Simulation summary

Crystal & System & Method & Remark & net Ru deposition per ALD cycle at 100 °C [atoms/nm²] & net Ru deposition per ALD cycle at 200 °C [atoms/nm²] & net Ru deposition per ALD cycle at 300 °C [atoms/nm²] \\
\hline
Ru growth on Ru(10$\bar{1}$1) by thermal ALD, half-cycle A: Ru(dmbd)(CO)$_{3}$, half-cycle B: N$_{2}$H$_{4}$ & doses: 10 Pa for 2 s then 100 Pa for 10 s, with 5 s purges, dmbd: 2,3-dimethylbutadiene & a mean-field microkinetic model on r²SCAN+rVV10//rev-vdW-DF2 (worse than guessing on published processes) & this model missed its lab check; the precursor already loosens a ligand as it lands; the model has no sink for the precursor's carbon, so any that stays limits growth; no growth of Ru, with solid C favoured; that may be false, as this functional puts deposition too far uphill & 0.00 & 0.00 & 0.00 \\